Calculations on Nb6SrO16 in Amm2, No. 38 with HSE06 yield a calculated band gap of 3.22 eV. With r2SCAN, we obtain for MnSrPF in P4/nmm, No. 129 a calculated band gap of 1.00 eV. With G0W0 with spin-orbit coupling, we obtain for HfTi2N4 in Fd-3m a calculated band gap of 1.20 eV. Calculations on SnMnNa2S4 in P2/m, No. 10 with HSE06 yield a calculated band gap of 0.64 eV. Experimentally, NaSn0.5Mn0.5S2 (alloy, trigonal, R-3m) has a band gap of 0.7 eV. With an optimally tuned hybrid with spin-orbit coupling, we obtain for ZrMo2O8 in P-31c a calculated band gap of 5.13 eV. Calculations on Nb2DyRb3O8 in P-3m1, No. 164 with HSE06 (remark: 4f levels left out) yield a calculated band gap of 5.94 eV. Calculations on Li2PdF6 in P42/mnm with r2SCAN0 yield a calculated band gap of 5.62 eV. Calculations on MgMn6O12 in Cc with HSE06 yield a calculated band gap of 2.81 eV. With HSE06, we obtain for Ba2AmHfO6 in P4/mmm a calculated band gap of 2.50 eV. Calculations on changchengite (IrBiS) with DD-r2SCANH with spin-orbit coupling yield a calculated band gap of 1.02 eV. Calculations on Mg2In2S5 in P-3m1 with TASK yield a calculated band gap of 2.45 eV. With HSE06, we obtain for HfSc2O5 in Pnma, No. 62 a calculated band gap of 4.40 eV.